Computed values

Q: What does DFT (r2SCAN) give for a neutral Sb-on-Mn antisite defect (next to 2 Mn, 3 Sb and 3 Sn) in Mn4SnSb3 (P-6m2, hexagonal) (vs. pure elements, 32 atoms/cell) (remark: doubtful)?
A: The formation energy E_f is 1.6 eV.

Q: What does SG4 give for a neutral Cu-on-Au antisite (site 1 of 2) in Au3Cu5Sn8 (P-3m1) (48-atom cell, from the pure elements) (remark: doubtful: it includes the strain energy of another functional's geometry)?
A: The formation energy E_f is 0.5 eV.

Task: estimate the SevenNet-l3i5 (machine-learned potential) result for a neutral S-on-Ge antisite defect in Y8Ge3PS4 (R-3m, rhombohedral) (vs. pure elements, 32 atoms/cell).
Answer: formation energy E_f -2.5 eV

Q: What does SevenNet-0 (machine-learned potential) give for a neutral vacant La site in lanthanum copper oxytelluride (P4/nmm, tetragonal) (vs. pure elements, 32 atoms/cell)?
A: The formation energy E_f is 6.6 eV.

Q: What does PET-OMat-S (machine-learned potential) give for a neutral vacant Y site in LaY2Fe9 (R-3m, rhombohedral) (vs. pure elements, 36 atoms/cell)?
A: The formation energy E_f is 2.4 eV.

Q: What does mBEEF give for a neutral vacant Ni site in NbFeNiGa (I-4m2, tetragonal) (vs. pure elements, 32 atoms/cell) (remark: doubtful: it includes the strain energy of another functional's geometry)?
A: The formation energy E_f is 1.5 eV.

Task: estimate the hybrid DFT (HSE06) result for a neutral V-on-Al antisite in VMoMnFeAl (R3m) (35-atom cell, from the pure elements) (remark: doubtful: it includes the strain energy of another functional's geometry).
Answer: formation energy E_f 0.9 eV

Q: What does WC give for a neutral vacant Nb site in Sr2CaNbO6 (P21/c, monoclinic) (vs. pure elements, 40 atoms/cell) (remark: doubtful: it includes the strain energy of another functional's geometry)?
A: The formation energy E_f is 11.1 eV.